DFT results

SiI4 adsorbed on OH-terminated amorphous SiO2 (4.1 OH nm⁻²) (associative (non-dissociative) adsorption at 0.69 nm⁻²) was studied in r²SCAN+rVV10 (remark: one small patch, and a learned potential made the glass; the surface is metastable, as it has a lower form), where its shortest O-H···I hydrogen bond length, from surface H to acceptor I equals 2.63 Å and its maximum adsorption-induced I–Si bond length change equals 0.027 Å.

atomic Br on beta-Si3N4(0001) with 6.0 NH2/nm² and 6.0 NH/nm² (coverage of 0.67 × 10¹⁴ cm⁻²) was studied in r²SCAN+rVV10 (remark: a self-trapped state could be lower; the gap nearly closes, so it's sensitive to the cell and method), where its shortest N-H···Br hydrogen bond length, from surface H to acceptor Br equals 2.39 Å.

ZrCp(NMe2)3 adsorbed on Si(100)-(2×1), with one NH2 and one H on each dimer, and every NH2 on the same side of the row (associative (non-dissociative) adsorption at 0.85 nm⁻²) was studied in r²SCAN+rVV10, where its shortest N-H···N hydrogen bond length, from surface H to acceptor N equals 2.23 Å, its maximum adsorption-induced Zr–C bond length change equals -0.030 Å and its maximum adsorption-induced Zr–N bond length change equals 0.022 Å.

Within r²SCAN+rVV10, HF adsorbed on Ge(100)-(2×1), with one OH and one H on each dimer, and every OH on the same side of the row (coverage 0.78 per nm², intact) is found to have a shortest donor-H-to-acceptor distance in F-H···O hydrogen bonds from the adsorbate of 1.50 Å and a maximum adsorption-induced F–H bond length change of 0.059 Å.

MoCl5 adsorbed on TiN(111), with a full layer of NH in the places of the next N (coverage 1.08 per nm², intact) was studied in r²SCAN+rVV10 (remark: an idealized termination), where its shortest N-H···Cl hydrogen bond length, from surface H to acceptor Cl equals 2.41 Å and its maximum adsorption-induced Mo–Cl bond length change equals 0.183 Å.

Within r²SCAN+rVV10, HBr adsorbed on GaN(0001), with OH on three in four of the top Ga atoms and H2O on the rest (coverage 0.95 per nm², intact) (remark: the slab has an unscreened polarization field; the surface is metastable, as it has a lower form; at best metastable, as a reacted form is lower in r2SCAN+rVV10) is found to have a shortest donor-H-to-acceptor distance in Br-H···O hydrogen bonds from the adsorbate of 1.95 Å and a maximum adsorption-induced Br–H bond length change of 0.019 Å.

Within r²SCAN+rVV10, HCl adsorbed on bare amorphous InGaZnO4 (coverage 0.86 per nm², intact) (remark: one small patch, and a learned potential made the glass; at best metastable, as a reacted form is lower in r2SCAN+rVV10) is found to have a shortest donor-H-to-acceptor distance in Cl-H···O hydrogen bonds from the adsorbate of 1.46 Å and a maximum adsorption-induced Cl–H bond length change of 0.110 Å.

NO2 adsorbed on hydroxylated α-Al2O3(0001) with 15.3 × 10¹⁴ bridging OH per cm² (associative (non-dissociative) adsorption at 0.73 nm⁻²) was studied in r²SCAN+rVV10, where its shortest O-H···O hydrogen bond length, from surface H to acceptor O equals 2.27 Å and its maximum adsorption-induced N–O bond length change equals 0.007 Å.

Within r²SCAN+rVV10, H2O2 adsorbed on hydroxylated wurtzite ZnO(10-10), with 3.0 terminal OH, 3.0 bridging OH and 3.0 H2O per nm² (coverage 0.75 per nm², intact) is found to have a shortest H···acceptor distance in an O-H···O hydrogen bond from the adsorbate of 1.59 Å, a maximum adsorption-induced O–H bond length change of 0.049 Å and a largest Δr(O–O) upon adsorption of 0.003 Å.

benzotriazole adsorbed on 4H-SiC(0001), with one OH on each top Si atom (coverage 1.02 per nm², intact) was studied in r²SCAN+rVV10 (remark: an idealized termination), where its shortest O-H···N hydrogen bond length, from surface H to acceptor N equals 1.90 Å, its maximum adsorption-induced N–H bond length change equals 0.014 Å and its largest Δr(N–N) upon adsorption equals -0.010 Å.

Within r²SCAN+rVV10, HCl on NH2/OH/NH-terminated amorphous Si2N2O (1.7/3.4/3.4 groups per nm²) (associative (non-dissociative) adsorption at 0.85 nm⁻²) (remark: one small patch, and a learned potential made the glass; the surface is metastable, as it has a lower form; at best metastable, as a reacted form is lower in r2SCAN+rVV10) is found to have a shortest donor-H-to-acceptor distance in Cl-H···O hydrogen bonds from the adsorbate of 1.46 Å and a maximum adsorption-induced Cl–H bond length change of 0.102 Å.

Within r²SCAN+rVV10, acetic acid adsorbed on θ-TaN(0001), with a full layer of NH in the places of the next N (associative (non-dissociative) adsorption at 1.12 nm⁻²) (remark: an idealized termination) is found to have a shortest N-H···O hydrogen bond length, from surface H to acceptor O of 2.01 Å, a maximum adsorption-induced O–H bond length change of 0.024 Å, a maximum adsorption-induced C–O bond length change of -0.019 Å and a maximum adsorption-induced C–H bond length change of 0.006 Å.